{"formula": "Sc3RuGa2Al3", "sg": "P-62m, no. 189", "xc": "PBEsol+DMFT", "largest paramagnetic-state d-shell local moment at long times [μB]": 0.051, "maximum equal-time d-shell moment [μB]": 1.421, "m*/m_band": 1.029}
{"formula": "Tb2Fe2CSi2 (010)", "sg": "C2/m, no. 12", "case": "t_film = 7.8 Å", "xc": "PBEsol+DMFT", "largest paramagnetic-state d-shell local moment at long times [μB]": 0.535, "maximum equal-time d-shell moment [μB]": 1.808, "m*/m_band": 1.341}
{"formula": "MnCoPtGa", "sg": "F-43m, no. 216", "xc": "PBEsol+DMFT", "largest paramagnetic-state d-shell local moment at long times [μB]": 3.665, "maximum equal-time d-shell moment [μB]": 3.803}
{"formula": "MnRh2Ga", "sg": "P4/mmm, no. 123", "xc": "PBEsol+DMFT", "largest paramagnetic-state d-shell local moment at long times [μB]": 3.881, "maximum equal-time d-shell moment [μB]": 3.997}
{"formula": "MnCo2Al3 (110)", "sg": "P4/mmm, no. 123", "case": "t_film = 6.0 Å", "xc": "PBEsol+DMFT", "largest paramagnetic-state d-shell local moment at long times [μB]": 2.910, "maximum equal-time d-shell moment [μB]": 3.187}
{"formula": "NiRhAl4", "sg": "P4/mmm, no. 123", "xc": "PBEsol+DMFT", "largest paramagnetic-state d-shell local moment at long times [μB]": 0.038, "maximum equal-time d-shell moment [μB]": 1.058, "m*/m_band": 1.044}
{"formula": "RhCo2Ni2Al5 (110)", "sg": "P4/mmm, no. 123", "case": "t_film = 4.0 Å", "xc": "PBEsol+DMFT", "largest paramagnetic-state d-shell local moment at long times [μB]": 0.830, "maximum equal-time d-shell moment [μB]": 1.521, "m*/m_band": 2.463}
{"formula": "Ir2Co", "sg": "C2/m", "case": "Mn substituting for Co, 25% Mn", "xc": "PBEsol+DMFT", "largest paramagnetic-state d-shell local moment at long times [μB]": 1.841, "maximum equal-time d-shell moment [μB]": 2.661}
{"formula": "Nb2FeB2", "sg": "P4/mbm, no. 127", "case": "Ru-for-Fe substitution (Ru(Fe)), 1-in-6 replacement", "xc": "PBEsol+DMFT", "largest paramagnetic-state d-shell local moment at long times [μB]": 1.593, "maximum equal-time d-shell moment [μB]": 2.170}
{"formula": "V2Pd", "sg": "P4/nmm", "case": "(100) surface, 4.4 Å film", "xc": "PBEsol+DMFT", "largest paramagnetic-state d-shell local moment at long times [μB]": 0.584, "maximum equal-time d-shell moment [μB]": 2.023, "m*/m_band": 1.433}
{"formula": "FeTa2O6 (010)", "sg": "C2/m, no. 12", "case": "t_film = 5.6 Å", "xc": "PBEsol+DMFT", "largest paramagnetic-state d-shell local moment at long times [μB]": 3.879, "maximum equal-time d-shell moment [μB]": 3.897}
{"formula": "RhTeBr", "sg": "P21/m", "xc": "PBEsol+DMFT", "largest paramagnetic-state d-shell local moment at long times [μB]": 0.033, "maximum equal-time d-shell moment [μB]": 1.142}